First-principles data

Q: What does RPBE//r2SCAN+rVV10 give for the reaction AsH3(g) → AsH2* + H* (dissociative adsorption) at the two atoms of one dimer (bare Si and bare Si) on otherwise H-covered Si(001)-2×1 (2.36 nm² cell) (remark: not checked against measurements)?
A: The adsorption energy before reaction (negative if bound) is -0.31 eV and the reaction energy (from the separated reactants to the product) is -2.02 eV.

Task: estimate the HSE06-D3(BJ)//r2SCAN+rVV10 result for the ligand transfer F* + In(CH3)3 → CH3* + InF(CH3)2, which hands CH3 to a top Si atom (originally bonded to 3 O and 1 F) on SiO$_2$(101) (α-cristobalite) with 4.9 F nm⁻² (1.63 nm² cell) (remark: not checked against measurements).
Answer: adsorption energy before reaction (negative if bound) -0.49 eV, reaction energy (from the separated reactants to the separated products) 0.05 eV, reaction energy (from the separated reactants to the adsorbed products, before desorption) -0.69 eV and desorption energy of the gaseous product 0.74 eV

Task: estimate the r2SCAN+rVV10 result for the etch step (*GeF)(*Si)2SiF + HF(g) → (*Si)2SiF2 + *GeHF (HF breaking the Si-Ge dimer bond) on (2×1)-reconstructed Si$_{0.5}$Ge$_{0.5}$(100) surface with each dimer atom terminated by one fluorine atom (at the Si that starts bonded to F at 1.60, Si at 2.35, Si at 2.36 and Ge at 2.47 Å, whose 2.47 Å bond breaks, 1.22 nm² cell) (remark: not checked against measurements; one random arrangement of the alloy).
Answer: adsorption energy before reaction (negative if bound) -0.51 eV and reaction energy (from the separated reactants to the product) -1.77 eV